Calculated properties

V2CoNiSi2 [P-4m2] by BLYP → net magnetic moment μ 0.14 μB/atom
ordered Ge0.1Si0.9 [Cm] by GGA-PBEsol → calculated max. energy gap near E_F 0.416 eV, calculated occupied-unoccupied gap 0.416 eV
ThCo2Sn2 [P4/nmm], (100) surface, 6.6 Å film by GGA-PBEsol → average DOS within approximately ±0.2 eV of the Fermi level 1.088 states/eV per atom, spin polarization around the Fermi energy -4.56 %, largest local magnetic moment (spin contribution) 0.572 μB
WSTe [P63mc], sheet, 2 layers by PBE+D3(BJ) → average nearest-neighbor distance 2.523 angstrom, thickness t measured between outermost atomic centres 9.878 angstrom, mean layer spacing 6.469 angstrom
Sn4TeS3Se4 [P3m1], sheet, 2 layers by r²SCAN → m_h* (harmonic average over directions) 0.433 m0
CuAgBr2 (11-20) surface [R3m], thickness t = 4.1 Å by GGA-PBEsol → IP 5.02 eV
Mg2BeCd2Te5 [Cm], arsenic incorporated on the tellurium sublattice (site 3 of 5), 1/15 substitution by LAK → calculated max. energy gap near E_F 2.070 eV, calculated occupied-unoccupied gap 0.000 eV
TiS [P-6m2] by GGA-PBE (remark: doubtful) → average DOS within approximately ±0.2 eV of the Fermi level 0.182 states/eV per atom
ScInGa4Al6N12 [P1] by MACE-MPA-0 (machine-learned potential) → K_0 164 GPa
Li6VBr7Cl [I4mm] by GGA-PBEsol → largest local magnetic moment (spin contribution) 2.497 μB
α-quartz-type beryllium fluoride (0001) surface, thickness t = 7.0 Å by HSE06@PBE → IP 11.57 eV
ordered Ge0.25Si0.75 [P3m1], neutral germanium on the silicon site (next to 1 Ge and 3 Si), -1.5% biaxial strain in the (0001) plane, 36-atom supercell by HSE → calculated max. energy gap near E_F 0.976 eV, calculated occupied-unoccupied gap 0.976 eV
full-Heusler MnNi2Ge (110) surface, thickness t = 6.1 Å by GGA-PBEsol → average nearest-neighbor distance 2.423 angstrom, slab thickness d between the centres of the outermost atoms 4.285 angstrom, minimum distance between any two atoms 2.365 angstrom
PtNiGeSi (010) surface [Pmc21], thickness t = 11.9 Å by r²SCAN → work function Φ 4.68 eV
NaScAg2AsP [P321] by PET-MAD-S 1.6 (machine-learned potential) → polycrystalline shear modulus in the Voigt-Reuss-Hill approximation 34.60 GPa, Young's modulus (Voigt–Reuss–Hill average) 88.19 GPa, highest phonon frequency at q = 0 for the cell used in the calculation 281.6 1/cm, E_mix (ref. NaScAg2As2 and NaScAg2P2, both P-62m) 4.709 meV per atom, Poisson's ratio (Hill) 0.275, longitudinal wave speed c_L in a polycrystal 4.427 km/s
ordered CaAs2.5P0.5 [Cm] by r²SCAN → ρ_calc 4.395 g cm⁻³, average nearest-neighbor distance 2.525 angstrom, lattice parameter a 9.048 angstrom, b 7.566 angstrom, unit-cell edge length c 5.808 angstrom, conventional unit cell angle β 112.6 degrees